Computed values

r²SCAN gives the (100) facet of tetragonal ordered In$_{0.75}$Ga$_{0.25}$Te (space group I-42m, #121) (16.4 Å film) an electron affinity of 4.51 eV. LDA predicts that a 2D slab of rhombohedral As (1 layer) has an electron affinity of 4.05 eV. PBE0@PBE predicts that the (11-20) surface of MgCdZnTe3 (space group P3m1) (9.1 Å film) has an electron affinity of 3.14 eV. HSE06+D3(BJ) predicts that the (11-20) facet of rhombohedral In$_2$GaAl$_2$P$_5$ (space group R3m, #160) (6.0 Å film) has an electron affinity of 4.61 eV. r²SCAN predicts that the (100) surface of GaAl4P5 (space group Imm2) (7.7 Å film) has an electron affinity of 4.27 eV. GGA-PBEsol predicts that the (10-10) facet of 4H-SiC (space group P6$_3$mc, #186) (10.7 Å film, hydrogen-capped) has an electron affinity of 2.52 eV. r²SCAN+D3(BJ) predicts that the (11-20) surface of Al4PAs2Sb (space group P3m1) (10.2 Å film) has an electron affinity of 3.81 eV. HSE06@PBE gives the (10-10) surface of wurtzite AlAs (space group P63mc) (13.9 Å film) an electron affinity of 3.59 eV. Experiment gives AlAs (F-43m) an electron affinity of 3.5 eV (300 K).